Simulation summary

Q: What does DFT-r2SCAN give for titanium monosulfide (TiS) [P-6m2, no. 187] (at 8 GPa)?
A: The N(E) within ~0.2 eV of E_F is 0.149 states/eV per atom.

Task: estimate the DFT-PBEsol result for Bi2PbS4 [Cmcm, no. 63].
Answer: formation energy per atom -0.43 eV per atom